Computed values

We ran r2SCAN+rVV10 on OsTc2O8 in P-3m1 and found that its m_h (∥ ab) is 0.40 m₀ and its hole effective mass along [001] is 3.4 m₀. When C11H9Cl2NO5 in P-1 is calculated with r2SCAN+rVV10, the effective hole mass along a direction tilted 4° from the c axis is 7.0 m₀ and the hole effective mass at 13° from the normal to the bc plane is 34 m₀.